Simulation summary

## Ca3Cd7(OH)10Cl10 [#156], (10-10) slab
r2SCAN+rVV10 results
semilocal electron affinity: 4.32 eV
semilocal ionisation energy: 7.69 eV

## Hf8O15F2 [P-1]
DFT-r2SCAN results
mean surface energy of the equilibrium shape: 0.72 J/m²
share of the equilibrium shape on its main form of face: 65 %
flatness of the equilibrium shape: 3.76
elongation of the equilibrium shape: 1.09
sphericity of the equilibrium shape: 0.66
formation energy of a 5 nm particle: -3.706 eV per atom

## SrTbIr4 [#166]
DFT-r2SCAN results
remark: 4f moments left out
net moment: 0.1 μB per atom

## Hg3AsSCl [#156]
r2SCAN+rVV10 results
calculated band gap: 2.2 eV

## Cs4NbAsS3 [#1]
G0W0@r2SCAN results
calculated band gap by G0W0: 3.18 eV

## CoFeN [#99]
DFT-r2SCAN results
remark: the magnetic order is undecided
net moment: 0.0 μB per atom

## YPt5Si [#123], (112) slab
DFT-r2SCAN results
work function: 4.8 eV

## W2NiOsB2 [#31], (120) slab, spin-unpolarized
DFT-r2SCAN results
surface energy: 2.6 J/m²